DFT results

Task: estimate the r2SCAN+rVV10 result for In2LiKBr8 (space group I-4m2).
Answer: calculated least direct gap 3.27 eV

Task: estimate the HSE06 hybrid DFT result for IrSr2Li3O6 (space group P-1).
Answer: calculated least direct gap 1.92 eV

Q: What does r2SCAN meta-GGA give for AgAl5Se8 (space group C2)?
A: The calculated least direct gap is 1.75 eV.

Task: estimate the HSE06 hybrid DFT result for HoNd2Cs3Te6 (space group C2/m) (remark: 4f levels left out).
Answer: calculated least direct gap 2.45 eV, calculated band gap with spin-orbit coupling 1.59 eV and calculated least direct gap with spin-orbit coupling 2.33 eV